Calculated properties

sphalerite-type CdTe, H interstitial next to a Cl atom occupying a Te lattice site (H_{i}–Cl_{Te}), charge 0, atom: Cd with 1 H at 1.87 Å, 3 Te at 2.84 to 2.97 Å and 1 Cl at 3.50 Å, 1.9 Å from the defect | DFT-r2SCAN | QTAIM atomic charge of Cd in the ground state: 0.68 e | defect-induced change in the Bader charge on cadmium: 0.08 e